The model's 10 W atoms bonded to ten W and one O in the electrode in a stack of monoclinic HfO2(010) between W(110) electrodes was studied in PBEsol on r²SCAN geometries (remark: atoms' shifts narrowly missed their lab check; one small model of the interface), where its mean initial-state W 4f binding energy shift relative to the electrode-interior average equals 0.11 eV, its lower end of the range of initial-state W 4f XPS shifts relative to the mean line within the electrode equals -0.14 eV and its highest W 4f binding energy shift without final-state screening, with zero at the mean line in the electrode interior equals 0.31 eV.
The model's 16 W atoms bonded to six Se in the monolayer WSe2 in a stack of h-BN on monolayer WSe2 was studied in PBEsol on HSE06+D3(BJ) geometries (remark: atoms' shifts narrowly missed their lab check; one small model of the interface), where its mean initial-state W 4f binding-energy shift (relative to the mean line inside the monolayer WSe2) equals 0.00 eV, its lowest initial-state W 4f binding-energy shift (relative to the mean line inside the monolayer WSe2) equals -0.01 eV and its highest initial-state W 4f binding-energy shift (relative to the mean line inside the monolayer WSe2) equals 0.00 eV.